DFT results

* CaBi2O4 (R-3m, #166), free-standing 2D crystal, 1-layer slab: LDA (VWN) calculated minimum direct energy gap 3.172 eV
* SnSi3C2Ge2 (Fmm2, #42), neutral Li in an interstitial position (Li(i)), 32-atom host supercell: PBEsol electronic DOS in a window of about ±0.4 eV centered on the Fermi energy 0.229 states/eV per atom
* Mg3S2Se (Immm), (010) surface, 13.2 Å film: LDA electron affinity (EA) 3.27 eV
* YMoN3 (Cmcm, #63), S on the N site (S(N)) (3-fold site), 16.7% S doping: HSE06 calculated HOMO-LUMO gap 0.000 eV
* Hg4SSe2Te (I-42m), neutral S vacancy, 32-atom cell, from the pure elements: HSE06 (remark: doubtful: it includes the strain energy of another functional's geometry) formation energy E_f 2.21 eV
* GaAl5P6 (R3, #146), neutral Ga monovacancy (V(Ga)), 48-atom host supercell: WC total spin magnetic moment of the cell 2.976 μB, maximum local spin moment 0.217 μB
* Y6GeTe3Se2 (C2/m), (010) surface, 12.4 Å film: HSE06 calculated energy gap 0.00 eV
* Ga3Al4N7 (C2/m), Hg substituting for Al (site 2 of 2), 1 in 16: r2SCAN+rVV10 total spin magnetic moment of the cell 1 μB, maximum local spin moment 0.175 μB
* MnPt3(0001) (P63/mmc, #194), 11.2 Å thick film: PBEsol work function 5.37 eV
* MgTi2Mo (P4/mmm), (110) surface, 9.1 Å film: r2SCAN mean nearest-neighbour distance 2.668 Å, slab thickness between the outermost nuclei 7.003 Å, shortest nearest-neighbor distance 2.543 Å
* angelellite (Fe4As2O11) (P-1, #2): PBEsol+DMFT (remark: not the ground state) largest local d moment surviving at long times in the paramagnet 4.726 μB, largest instantaneous d-shell magnetic moment 4.752 μB
* MnAl2Ge, film with its surfaces parallel to the (001) planes, thickness ≈ 8 Å, indices referred to the ordered cell, Ga substituted for the outermost Al: HSE06 magnetization M 0.79 μ_B/atom